When TiFeOs₂Al₂ (space group Cmmm) is calculated with r2SCAN, the volume is 14 Å³/atom.
When Mo₃NH₃ (space group R-3m) is calculated with BEEF-vdW, the volume is 9 Å³/atom.